DFT results

compound, symmetry, functional, density of states within about 0.2 eV of the Fermi energy [states/eV per atom], avg. Fermi velocity vF [10⁵ m/s]
TiNb2Mo intermetallic, Immm, LDA (VWN), 1.236, 3.748